{"compound": "dried amorphous SiO2, with strained, exposed Si and 1.4 free OH per nm²", "system": "reaction [C2H6N]* + MoO2Cl2 → Cl* + [C2H6N]MoO2Cl at a full inhibitor layer of (dimethylamino)trimethylsilane (bound by SiMe3(NMe2) → SiC3H9* + C2H6N*; 0.7 per nm²), 1.45 nm² cell, gas at 10 Pa", "method": "transition-state theory on optB88-vdW//r2SCAN+rVV10", "remark": "not checked against measurements; one patch of a glass that a learned potential made; the slab has a lower form; with estimated vibrations", "log10(net TOF / s⁻¹) at 250 °C, without competing reactions": -12.1, "log10(net TOF / s⁻¹) at 400 °C, without competing reactions": -9.5, "log10(net TOF / s⁻¹) at 550 °C, without competing reactions": -7.7}
{"compound": "amorphous Si3N4 with 4.3 NH2 and 4.3 NH per nm²", "system": "reaction N-H* + MoCl5 → N-MoCl4* + HCl at a full inhibitor layer of butanoic acid (bound by nPrCOOH + NH2* → C4H7O2* + NH3; 4.3 per nm²), 1.16 nm² cell, gas at 10 Pa", "method": "transition-state theory on r2SCAN+rVV10", "remark": "not checked against measurements; from a constrained structure, not a true saddle; its edge-sharing tetrahedra may be unusually reactive; its electronic state is in doubt; one patch of a glass that a learned potential made; the separated products may be too high; the slab has a lower form; with estimated vibrations", "log10(net TOF / s⁻¹) at 250 °C, without competing reactions": -14.1, "log10(net TOF / s⁻¹) at 400 °C, without competing reactions": -11.4, "log10(net TOF / s⁻¹) at 550 °C, without competing reactions": -9.7}